DFT results

Calculations on ScHf2NbO8 (I-4m2, #119) (in the AlHf2NbO8 lattice) with DFT-HSE06 yield an average electron effective mass of 1.10 mₑ.